Calculated properties

Calculations on diffusion of the pair of substitutional S and a vacancy on Ru sites along the coincidence interface of RuAl(110) with Si-terminated 3C-SiC(111) (coincidence-site match of 13:20 surface cells, θ = 16.1°, SiC strain 0.8%, -1.3%) with r²SCAN (remark: this method missed its lab check; an idealized interface; the defect's lowest form includes an antisite, and might come apart) yield a segregation energy from the same defect in bulk RuAl (negative if bound) of -1.39 eV.
With r²SCAN, we obtain for diffusion of the interstitial C along the coincidence interface of RuAl(110) with Ti-terminated TiN(111) (coincidence-site match of 13:21 surface cells, θ = 11.3°, TiN strain 1.7%, -1.2%) (remark: this method missed its lab check; an idealized interface) a segregation energy from the same defect in bulk RuAl (negative if bound) of -1.73 eV.
With GGA-PBEsol, we obtain for diffusion of the pair of substitutional Cl and a vacancy on Ru sites along the Σ5 (210)[001] symmetric tilt grain boundary in CsCl-type RuAl (remark: not checked against measurements) a segregation energy from the same defect in bulk RuAl (negative if bound) of -1.82 eV.